Task: estimate the r²SCAN result for Au at the Σ5 (210)[001] symmetric tilt grain boundary in bcc Mo (substituting for Mo on the boundary plane, one solute atom per 0.89 nm²) (remark: this method missed its lab check).
Answer: segregation energy relative to a substitutional site in bulk Mo (negative = favorable segregation) -0.90 eV

Task: estimate the GGA-PBEsol result for interfacial Ni at coincident Mo(110)/3C-SiC(111) (Si-terminated) (one solute atom per 0.84 nm², matched at 6:5 surface cells, rotated by 19.5°, SiC strained by 2.3% and 0.2%) (remark: not checked against measurements; an idealized interface, with no sites tried inside the SiC).
Answer: segregation energy at the preferred site with respect to the substitutional position in bulk Mo (negative = exothermic) -0.71 eV

Task: estimate the r²SCAN result for Zn-segregated Mo(110)/TiN(001) coincidence interface (most stable interstitial site, one solute atom per 0.84 nm², matched at 12:10 surface cells, rotated by 26.2°, TiN strained by -1.9% and -4.1%) (remark: not checked against measurements; an idealized interface, with no sites tried inside the TiN).
Answer: segregation energy relative to a substitutional site in bulk Mo (negative = favorable segregation) -0.63 eV